SevenNet-0 (machine-learned potential) run on ZrAuCu2Ni2 in Imm2 finished: Hill-averaged shear modulus GH = 46.23 GPa, aggregate Young's modulus Y (VRH) = 126.0 GPa, highest Γ-point phonon frequency of the simulation cell = 317.8 1/cm, mixing energy relative to ZrAuCu4 and ZrAuNi4 in the F-43m structure = -18.36 meV per atom, VRH Poisson's ratio = 0.363, vL (polycrystal) = 4.488 km s⁻¹
PET-OMat-S (machine-learned potential) run on Li2BeSiSe4 in I-4 finished: Hill-averaged shear modulus GH = 20.19 GPa, aggregate Young's modulus Y (VRH) = 51.88 GPa, elastic constant C11 = 63.27 GPa, elastic constant C12 = 22.21 GPa, elastic constant C13 = 34.50 GPa, elastic constant C33 = 52.93 GPa
MACE-MPA-0 (machine-learned potential) run on Ta2Nb3Te4 in Cm finished: Hill-averaged shear modulus GH = 31.54 GPa, aggregate Young's modulus Y (VRH) = 84.56 GPa, highest Γ-point phonon frequency of the simulation cell = 194.7 1/cm, VRH Poisson's ratio = 0.340, vL (polycrystal) = 3.634 km s⁻¹, shear sound speed (polycrystalline) = 1.788 km s⁻¹
PET-MAD-S 1.6 (machine-learned potential) run on Ag2ZnAsS4 in I-4 finished: Hill-averaged shear modulus GH = 11.06 GPa, aggregate Young's modulus Y (VRH) = 31.16 GPa, elastic constant C11 = 74.22 GPa, elastic constant C12 = 55.02 GPa, elastic constant C13 = 50.21 GPa, elastic constant C33 = 60.65 GPa
DFT-PBEsol run on Hg2Zn3Se4Te in R3m finished: Hill-averaged shear modulus GH = 19.86 GPa, aggregate Young's modulus Y (VRH) = 53.18 GPa, elastic constant C11 = 83.73 GPa, elastic constant C12 = 39.66 GPa, elastic constant C13 = 37.52 GPa, elastic constant C33 = 99.07 GPa
SevenNet-0+D3(BJ) (machine-learned potential) run on Cu2TeCl6 in R-3 finished: Hill-averaged shear modulus GH = 6.97 GPa, aggregate Young's modulus Y (VRH) = 18.46 GPa, elastic constant C11 = 31.64 GPa, elastic constant C12 = 17.77 GPa, elastic constant C13 = 9.53 GPa, elastic constant C33 = 24.58 GPa
DFT-PBEsol run on LiTaNb2O8 in P-1 finished: Hill-averaged shear modulus GH = 60.79 GPa, aggregate Young's modulus Y (VRH) = 153.5 GPa, highest Γ-point phonon frequency of the simulation cell = 895.9 1/cm, mixing energy relative to LiNb3O8 and LiTa3O8 in the P21/c structure = -0.223 meV per atom, VRH Poisson's ratio = 0.263, vL (polycrystal) = 5.567 km s⁻¹
DFT-PBEsol run on MgYCuP2 in P3m1 finished: Hill-averaged shear modulus GH = 50.02 GPa, aggregate Young's modulus Y (VRH) = 124.7 GPa, elastic constant C11 = 176.6 GPa, elastic constant C12 = 51.61 GPa, elastic constant C13 = 51.90 GPa
MACE-MPA-0 (machine-learned potential) run on MnCoPdAu6 in Cm finished: Hill-averaged shear modulus GH = 33.70 GPa, aggregate Young's modulus Y (VRH) = 93.53 GPa, highest Γ-point phonon frequency of the simulation cell = 172.5 1/cm, mixing energy relative to Mn2PdAu6 and Co2PdAu6 in the C2/m structure = -1.992 meV per atom, VRH Poisson's ratio = 0.388, vL (polycrystal) = 3.451 km s⁻¹
SevenNet-l3i5 (machine-learned potential) run on In2Ga2As3Sb in Cm finished: Hill-averaged shear modulus GH = 20.35 GPa, aggregate Young's modulus Y (VRH) = 53.20 GPa, VRH Poisson's ratio = 0.307, empirically predicted hardness HV = 3.073 GPa, vL (polycrystal) = 3.736 km s⁻¹, shear sound speed (polycrystalline) = 1.971 km s⁻¹
Stillinger-Weber (force field) run on Cd2Zn3TeSSe3 in Pm finished: Hill-averaged shear modulus GH = 31.08 GPa, aggregate Young's modulus Y (VRH) = 80.42 GPa, highest Γ-point phonon frequency of the simulation cell = 413.4 1/cm, mixing energy relative to Cd2Zn3S2Se3 and Cd2Zn3Te2Se3 in the R3m structure = 2.685 meV per atom, VRH Poisson's ratio = 0.294, vL (polycrystal) = 4.443 km s⁻¹
PET-OMat-S (machine-learned potential) run on RhCo4 in P-6m2 finished: Hill-averaged shear modulus GH = 105.4 GPa, aggregate Young's modulus Y (VRH) = 263.2 GPa, elastic constant C11 = 334.7 GPa, elastic constant C12 = 114.0 GPa, elastic constant C13 = 81.21 GPa, elastic constant C33 = 348.2 GPa
MACE-MPA-0 (machine-learned potential) run on Al3N2P in Cmc21 finished: Hill-averaged shear modulus GH = 63.52 GPa, aggregate Young's modulus Y (VRH) = 165.8 GPa, VRH Poisson's ratio = 0.305, empirically predicted hardness HV = 9.592 GPa, vL (polycrystal) = 8.838 km s⁻¹, shear sound speed (polycrystalline) = 4.679 km s⁻¹
PET-MAD-S 1.6 (machine-learned potential) run on NbMo4WCN5 in Pm finished: Hill-averaged shear modulus GH = 128.3 GPa, aggregate Young's modulus Y (VRH) = 330.9 GPa, highest Γ-point phonon frequency of the simulation cell = 565.4 1/cm, mixing energy relative to NbW5CN5 and NbMo5CN5 in the Pm structure = -8.759 meV per atom, VRH Poisson's ratio = 0.289, vL (polycrystal) = 6.590 km s⁻¹
DFT (LDA) run on KNa3H4 in Pm-3m finished: Hill-averaged shear modulus GH = 18.19 GPa, aggregate Young's modulus Y (VRH) = 43.47 GPa, mixing energy relative to KH and NaH in the Fm-3m structure = 47.55 meV per atom, VRH Poisson's ratio = 0.195, vL (polycrystal) = 5.591 km s⁻¹, shear sound speed (polycrystalline) = 3.442 km s⁻¹
PET-OMat-S (machine-learned potential) run on YHf5N6 in C2/m finished: Hill-averaged shear modulus GH = 143.3 GPa, aggregate Young's modulus Y (VRH) = 357.2 GPa, VRH Poisson's ratio = 0.246, vL (polycrystal) = 5.898 km s⁻¹, shear sound speed (polycrystalline) = 3.422 km s⁻¹, Debye temperature (elastic) = 493.2 K
PET-OMat-S (machine-learned potential) run on Ru5Ni2 in R-3m finished: Hill-averaged shear modulus GH = 134.9 GPa, aggregate Young's modulus Y (VRH) = 343.6 GPa, elastic constant C11 = 479.5 GPa, elastic constant C12 = 175.5 GPa, elastic constant C13 = 121.5 GPa, elastic constant C33 = 487.5 GPa
PET-MAD-S 1.6 (machine-learned potential) run on Ti2Nb3MoSi2 in C2 finished: Hill-averaged shear modulus GH = 76.76 GPa, aggregate Young's modulus Y (VRH) = 197.0 GPa, highest Γ-point phonon frequency of the simulation cell = 302.9 1/cm, mixing energy relative to Nb5MoSi2 and Ti5MoSi2 in the P-4m2 structure = -18.55 meV per atom, VRH Poisson's ratio = 0.283, vL (polycrystal) = 6.039 km s⁻¹
PET-OMat-S (machine-learned potential) run on Mn3N2 in R-3c finished: Hill-averaged shear modulus GH = 93.97 GPa, aggregate Young's modulus Y (VRH) = 234.5 GPa, elastic constant C11 = 247.8 GPa, elastic constant C12 = 77.21 GPa, elastic constant C13 = 112.0 GPa, elastic constant C33 = 319.5 GPa
EAM (force field) run on W7Ag in Cmmm (remark: doubtful: the cell is unstable against strain in DFT) finished: Hill-averaged shear modulus GH = 120.2 GPa, aggregate Young's modulus Y (VRH) = 312.8 GPa, VRH Poisson's ratio = 0.301, vL (polycrystal) = 4.859 km s⁻¹, shear sound speed (polycrystalline) = 2.594 km s⁻¹, Debye temperature (elastic) = 340.9 K
MACE-MPA-0 (machine-learned potential) run on CaRhPtGa2 in P4/nmm finished: Hill-averaged shear modulus GH = 24.25 GPa, aggregate Young's modulus Y (VRH) = 66.41 GPa, elastic constant C11 = 110.7 GPa, elastic constant C12 = 59.12 GPa, elastic constant C13 = 78.11 GPa, elastic constant C33 = 116.0 GPa
MACE-MPA-0 (machine-learned potential) run on V5Cu in Cmmm finished: Hill-averaged shear modulus GH = 53.83 GPa, aggregate Young's modulus Y (VRH) = 144.9 GPa, VRH Poisson's ratio = 0.346, vL (polycrystal) = 5.812 km s⁻¹, shear sound speed (polycrystalline) = 2.821 km s⁻¹, Debye temperature (elastic) = 401.1 K
PET-MAD-S 1.6 (machine-learned potential) run on CuCd2AlS4 in I-4 finished: Hill-averaged shear modulus GH = 23.65 GPa, aggregate Young's modulus Y (VRH) = 63.76 GPa, elastic constant C11 = 89.69 GPa, elastic constant C12 = 61.41 GPa, elastic constant C13 = 60.79 GPa, elastic constant C33 = 83.68 GPa
MACE-MPA-0 (machine-learned potential) run on Sc6Sn2O in Fm-3m finished: Hill-averaged shear modulus GH = 38.77 GPa, aggregate Young's modulus Y (VRH) = 100.5 GPa, elastic constant C11 = 116.2 GPa, elastic constant C12 = 65.57 GPa, elastic constant C44 = 51.56 GPa, VRH Poisson's ratio = 0.297